Simulation summary

TlAsF₆ (R-3, No. 148), -3% (11-20) biaxial strain by r2SCANh => calculated band gap 6.00 eV